Simulation summary

Hf$_{3}$SnO$_{8}$ (No. 115)
functional: LDA
remark: doubtful: it includes the strain energy of another functional's geometry
energy of formation: -3.44 eV per atom